crystal	symmetry	system	method	average nearest-neighbor distance [Å]	height difference between the highest and lowest nuclei in the film [Å]	separation of the closest pair of atoms [Å]
tistarite (titanium(III) oxide)	-	(0001) facet, 4.7 Å film	PBE	1.881	2.762	1.844
tetragonal Al₂GaP₃(100) slab	I4̄m2	7.8 Å film	PBE	2.350	6.266	2.334